formula; space group; functional; remark; enthalpy of mixing ΔH_mix from the F-43m end members SiC and GeC [meV per atom]
SiGeC2; P-4m2; B1WC; doubtful: it includes the strain energy of another functional's geometry; 6.260
ordered Si0.25Ge0.75C; P-43m, No. 215; HSE06; doubtful: it includes the strain energy of another functional's geometry; 5.420